Calculated properties

amorphous In-Zn mixed oxide with a molar In-to-Zn ratio of 1:3, 54 Zn atoms, defect-free, quenched sample 2; r2SCAN with semicore states (remark: such values missed their lab check; a learned potential made the glass); overall mean magnitude of the ⁶⁷Zn NMR quadrupolar coupling C_Q 20.4 MHz; magnitude of the ⁶⁷Zn quadrupole coupling constant C_Q averaged over the 38 atoms with 4 O nearest neighbors 19.8 MHz; magnitude of the ⁶⁷Zn quadrupole coupling constant C_Q averaged over the 15 atoms with 5 O nearest neighbors 20.1 MHz
surface-bound CH$_{3}$CH$_{2}$CH$_{2}$C on aluminum-terminated RuAl(100); r2SCAN+rVV10//rev-vdW-DF2 (remark: the same calculation in rev-vdW-DF2 missed its lab check); ΔE$_{f}$ [CH$_{4}$(g)/H$_{2}$(g) reference] 4.34 eV
adsorbed Ru atom on hcp-Ru(11$\bar{2}$0), ideal cut; RPBE (remark: not checked against measurements; uses lower magnetic states in which it wasn't relaxed; this ideal face wouldn't be stable in equilibrium); ΔE$_{f}$ (bulk reference) 0.12 eV
hydroxylated MgO(111), with 13.1 bridging OH per nm², etch step *Mg + *OH + HCl(g) → *Mg-Cl + H2O(g) (HCl turning OH into H2O), 0.91 nm² cell; HSE06-D3(BJ)//r2SCAN+rVV10 (remark: not checked against measurements; a barrierless path may exist; a higher saddle may lie on the way; the saddle covers only a later part of the step; the saddle covers only part of the step; the saddle may be that of another motion); transition-state energy relative to the adsorbed products 0.68 eV
Mo6 cluster on freestanding monolayer MoS$_{2}$ with one in 16 top S atoms missing, lowest flat-lying form; r2SCAN+rVV10 (remark: the flat form isn't level); r$_{min}$(Mo-Mo) within the cluster 2.20 angstrom; d$_{min}$ to surface S 2.43 angstrom; net atomic charge summed over the cluster, Bader method 1.94 e; Hirshfeld net spin population N↑ − N↓ of the cluster 0.0 Bohr magnetons; metal–support adhesion energy of the whole cluster, with the free cluster held in its adsorbed shape (positive if bound) 8.54 eV
dissociative attachment process e + TiHF$_{3}$ → F + TiHF$_{2}$⁻ in the gas phase; B2GP-PLYP-D3(BJ)//ωB97X-D3(BJ) (remark: not checked against measurements); E$_{th}$ (thermochemical, 0 K) 4.87 eV
elementary step Mo(HBr)(NH)* → Mo(NH)* + HBr* on the Mo/N termination of β-Mo$_{2}$N(001); harmonic transition-state theory on optB88-vdW//rev-vdW-DF2 (remark: the same calculation in rev-vdW-DF2 missed its lab check on barriers); base-10 logarithm of the forward reaction rate constant in s⁻¹ at 200 °C 9.6; base-10 logarithm of the forward reaction rate constant in s⁻¹ at 300 °C 10.2; base-10 logarithm of the forward reaction rate constant in s⁻¹ at 400 °C 10.5
single copper adatom on titanium (0001) subjected to 1.5% in-plane biaxial compression; r2SCAN+rVV10 (remark: this method missed its lab check on metal adatoms); adsorption energy relative to the free atom (negative = bound) -3.643 eV
near-interface Si vacancy at SiO$_{2}$ on Si(001) (model 3), 3.4 Å into the Si from interface 1; r2SCAN meta-GGA (remark: one site in one model; shallow levels aren't counted; a nearby site is lower; a lower state of another sort isn't counted; includes a wider rearrangement of the stack); preferred charge state for a Fermi level at the Si valence-band edge 0.00 e; defect charge state with the Fermi level at the Si conduction band edge -1 e
amorphous HfO$_{2}$ surface bearing 6.7 OH groups per nm², reaction [C4H9S]* + Hf(OtBu)4 → OtBu* + [C4H9S]Hf(OtBu)3 (Hf(OtBu)4 = tetrakis(tert-butoxo)hafnium) at a full inhibitor layer of butanethiol (bound by BuSH + OH* → C4H9S* + H2O; 3.3 per nm²), less one molecule per cell,, 1.19 nm² cell; rev-vdW-DF2//r2SCAN+rVV10 (remark: not checked against measurements; one patch of a glass that a learned potential made); energy of the separated products relative to the separated reactants 1.13 eV
non-crystalline In–Ga–Zn oxide with [In]:[Ga]:[Zn] = 3:1:1, In atom (bonded to 5 O and 1 H; to 5 O without the defect; 2.12 Å from the defect) at interstitial H (charge -1; as H on metal; nearest metals In at 1.9 Å, In at 2.1 Å, In at 2.9 Å, In at 3.2 Å and In at 3.7 Å); r2SCAN meta-GGA (remark: such values missed their lab check, which had only other elements; a learned potential made the glass; usually not the lowest form at this charge; includes a lasting rearrangement of the glass); C_Q(¹¹⁵In) 146 MHz; EFG tensor asymmetry 0.42
H-covered Si(110), neutral N atom on Si's site, 1.25 nm² cell; r2SCAN+rVV10 (remark: includes a rearrangement of the surface); average N–host bond length in the topmost atomic layer 1.95 angstrom; mean distance from N in the second atomic layer to its bonded host neighbours 1.98 angstrom; avg. N-host bond length (N in atomic layer 3) 1.84 angstrom; mean length of the N atom's bonds to the host (in the fourth atomic layer) 1.85 Å